Computed values

monolayer GaSe-type AlSe on a polar monolayer of CuInP2Se6, √3×√3 on 1×1 cells, rotated by 30°, the polar layer strained to fit, the polar layer's dipole away from GaSe-type AlSe, which lies on its side without the Cu by optB86b-vdW (remark: not checked against measurements) => valence band offset (GaSe-type AlSe's edge minus the polar layer's) -0.047 eV, valence band edge of GaSe-type AlSe relative to the vacuum below the polar layer -5.647 eV, conduction band offset (GaSe-type AlSe's edge minus the polar layer's) 1.011 eV, conduction band edge of GaSe-type AlSe relative to the vacuum below the polar layer -3.689 eV